DFT results

1. NiPd2Ta (space group P4/mmm): DFT-r2SCAN lowest optical phonon frequency at Γ (imaginary shown as negative) 108.7 cm-1
2. AlRuCl6 (space group R-3m): sX-LDA (remark: not the ground state) magnetic moment 0.0 Bohr magnetons per atom
3. Zn7STe6 (space group R-3m): DFT-PBEsol cell volume per atom 22 Å³ per atom
4. ZrLi2Rb2Te4 (space group C222): WC electron band mass 0.96 m_0
5. Tl2CaBr4 (space group C2/m): SevenNet-l3i5 (machine-learned potential) cell volume per atom 36 Å³ per atom
6. aluminium niobate (space group F-43m): BLYP lowest optical phonon frequency at Γ (imaginary shown as negative) 57.84 cm-1
7. AlFeH6 (space group R-3): DFT-r2SCAN magnetic moment 0.1 Bohr magnetons per atom
8. TiSn2S5Se (space group Cm): r2SCAN+rVV10 (remark: doubtful) directionally averaged hole effective mass (harmonic mean) 0.514 m_0